First-principles data

rhombohedral indium gallium zinc oxide (space group #160), niobium dopant on a zinc site (Nb(Zn)), ordered structure, charge state +3, phonon-carrier scattering neglected, defect concentration 1×10²⁰ cm⁻³, directionally averaged / PBEsol (partly with r2SCAN force constants) + T-matrix and Boltzmann transport (remark: the same calculation in r2SCAN missed its lab check on dopants that give free carriers; the defect's scattering is probably a little low; the real, disordered material conducts heat much less well) / lattice contribution to thermal conductivity at 300 K including boundary scattering with Lb = 20 nm: 4.44 W/m·K / lattice contribution to thermal conductivity at 300 K including boundary scattering with Lb = 100 nm: 7.08 W/m·K / lattice contribution to thermal conductivity at 300 K including boundary scattering with Lb = 1000 nm: 11.5 W/m·K
3C-silicon carbide (space group #216), hydrogen dopant on a carbon site (H(C)), relaxed off-site H, interstitial–vacancy-like configuration, defect charge +1, excluding scattering by free electrons and holes / PBEsol (partly with r2SCAN force constants) + T-matrix and Boltzmann transport (remark: the same calculation in r2SCAN missed its lab check on dopants that give free carriers; the defect's scattering is probably a little low; may not be converged in the phonon mesh; rough, as it's largely extrapolated to long waves; from a small supercell, whose images affect the defect strongly) / kL (300 K, defect conc. 1e21 cm⁻³): 58.3 W/m·K
gallium nitride, zinc dopant on a gallium site (Zn(Ga)), charge state -1, free-carrier scattering neglected, defect concentration 1 × 10²⁰ cm⁻³, directionally averaged / r2SCAN + T-matrix and Boltzmann transport (remark: this method missed its lab check on dopants that give free carriers; the defect's scattering is probably a little low) / lattice thermal conductivity at 300 K with defect scattering from force-constant changes only: 181 W/m·K
zinc blende boron phosphide, chromium dopant on a boron site (Cr(B)), neutral charge state, spin moment 3 μB, defect density 1×10²⁰ cm⁻³ / r2SCAN + T-matrix and Boltzmann transport (remark: this method missed its lab check; leaves out scattering by the defect's spin or reorientation; rough, as its electronic state depends on the k-points) / lattice contribution to thermal conductivity at 300 K including boundary scattering with Lb = 20 nm: 24.3 W/m·K / lattice contribution to thermal conductivity at 300 K including boundary scattering with Lb = 100 nm: 48.2 W/m·K / lattice contribution to thermal conductivity at 300 K including boundary scattering with Lb = 1000 nm: 68.2 W/m·K